DFT results

| Compound | Case | Functional | Remark | E(adsorbed products) − E(separated reactants) [eV] |
|---|---|---|---|---|
| amorphous HfO2 with 6.7 OH/nm² | reaction Hf(NMe2)4 → HfC8H24N4(H)* (in which the surface's O-H bond parts, with what it took from the surface in brackets; Hf(NMe2)4 = tetrakis(dimethylamido)hafnium) at a full inhibitor layer of p-toluidine (bound by toluidine + OH* → C7H8N* + H2O; 4.2 per nm²), 1.19 nm² cell | r²SCAN+rVV10 | not checked against measurements; a product has no bond to the surface, and might desorb; one patch of a glass that a learned potential made; other bonds change too | 0.62 |